DFT results

An O atom (bonded to 2 In, 1 Ga and 1 Zn at 1.90 to 2.22 Å) in a-InGaZnO₄ at a low density of 4.75 g/cm³ (defect-free, quenched sample 5) was studied in LAK on r2SCAN geometries (remark: such values missed their lab check; a learned potential made the glass), where its oxygen-17 quadrupolar coupling C_Q equals -1.71 MHz.